DFT-r2SCAN run on Sc₂AsS(0 0 1) slab (I4₁/amd, no. 141) (remark: on (001), N next to Sc, H to As and Sc) finished: ΔE‡_diss(NH₃*, r²SCAN) = 1.61 eV, activation barrier Ea for dissociative adsorption of NH₃(g) calculated with the r2SCAN functional = 0.78 eV, r2SCAN energy of NH₃ fragments coadsorbed on neighboring sites = 0.68 eV, transition-state (TS) energy for NH₃ splitting at the r2SCAN level = 0.78 eV
DFT-r2SCAN run on NiAs-type titanium monoantimonide(10-10) slab (P6₃/mmc, no. 194) (remark: on (10−10), next to Ti) finished: ΔE‡_diss(NH₃*, r²SCAN) = 0.77 eV, transition-state (TS) energy for NH₃ splitting at the r2SCAN level = -0.46 eV, r2SCAN energy of NH₃ fragments coadsorbed on neighboring sites = -1.27 eV
DFT-r2SCAN run on Au₂Ba₄Br(0001) slab (R-3m, no. 166) (remark: on (0001), N next to Ba, H to Au and Ba) finished: ΔE‡_diss(NH₃*, r²SCAN) = 1.07 eV, activation barrier Ea for dissociative adsorption of NH₃(g) calculated with the r2SCAN functional = 0.52 eV, r2SCAN energy of NH₃ fragments coadsorbed on neighboring sites = -1.29 eV, transition-state (TS) energy for NH₃ splitting at the r2SCAN level = 0.52 eV
DFT-r2SCAN run on Zn₈Ag₃Ca₃(1 2 3) slab (Immm, no. 71) (remark: on (123), next to Ca and Zn) finished: ΔE‡_diss(NH₃*, r²SCAN) = 1.41 eV, activation barrier Ea for dissociative adsorption of NH₃(g) calculated with the r2SCAN functional = 0.50 eV, transition-state (TS) energy for NH₃ splitting at the r2SCAN level = 0.5 eV
DFT-r2SCAN run on SnBa₆O₂(0 0 1) slab (C2/m, no. 12) (remark: on (001), next to Ba) finished: ΔE‡_diss(NH₃*, r²SCAN) = 0.85 eV, activation barrier Ea for dissociative adsorption of NH₃(g) calculated with the r2SCAN functional = 0.29 eV, r2SCAN energy of NH₃ fragments coadsorbed on neighboring sites = -1.83 eV, transition-state (TS) energy for NH₃ splitting at the r2SCAN level = 0.29 eV
DFT-r2SCAN run on ThYLa₂₂OTe₄₆(0 0 1) slab (P1, no. 1) (remark: on the OTe11 side of (001), N next to Th, H to La and O) finished: ΔE‡_diss(NH₃*, r²SCAN) = 0.40 eV, transition-state (TS) energy for NH₃ splitting at the r2SCAN level = -0.76 eV
DFT-r2SCAN run on TaTbNd₂N₄(2 0 -1) slab (C2/c, no. 15) (remark: on (20−1), N next to Nd, H to N and Nd) finished: ΔE‡_diss(NH₃*, r²SCAN) = 0.41 eV, transition-state (TS) energy for NH₃ splitting at the r2SCAN level = -0.29 eV
DFT-r2SCAN run on ThGeO(0 2 1) slab (Cmcm, no. 63) (remark: on (021), N next to Th, H to Ge and Th) finished: ΔE‡_diss(NH₃*, r²SCAN) = 0.99 eV, transition-state (TS) energy for NH₃ splitting at the r2SCAN level = -0.06 eV, r2SCAN energy of NH₃ fragments coadsorbed on neighboring sites = -0.52 eV
DFT-r2SCAN run on AgCuBa₃(2 0 -1) slab (C2/m, no. 12) (remark: on (20−1), nearest to Ba and Cu) finished: ΔE‡_diss(NH₃*, r²SCAN) = 0.84 eV, activation barrier Ea for dissociative adsorption of NH₃(g) calculated with the r2SCAN functional = 0.30 eV, r2SCAN energy of NH₃ fragments coadsorbed on neighboring sites = -1.40 eV, transition-state (TS) energy for NH₃ splitting at the r2SCAN level = 0.3 eV
DFT-r2SCAN run on AlCu₁₄Sc(1 0 0) slab (Amm2, no. 38) (remark: on the ScCu7 side of (100), N next to Sc, H to Cu and Sc) finished: ΔE‡_diss(NH₃*, r²SCAN) = 1.01 eV, transition-state (TS) energy for NH₃ splitting at the r2SCAN level = -0.27 eV
DFT-r2SCAN run on Np₂P₂H(0 1 0) slab (Ibam, no. 72) (remark: on (010), N next to Np, H to Np and P) finished: ΔE‡_diss(NH₃*, r²SCAN) = 1.26 eV, activation barrier Ea for dissociative adsorption of NH₃(g) calculated with the r2SCAN functional = 0.47 eV, transition-state (TS) energy for NH₃ splitting at the r2SCAN level = 0.47 eV
DFT-r2SCAN run on GaLu₅Te₄(3 1 -2) slab (C2/m, no. 12) (remark: on (31−2), N next to Lu, H to Ga and Lu) finished: ΔE‡_diss(NH₃*, r²SCAN) = 0.94 eV, transition-state (TS) energy for NH₃ splitting at the r2SCAN level = -0.22 eV, r2SCAN energy of NH₃ fragments coadsorbed on neighboring sites = -1.22 eV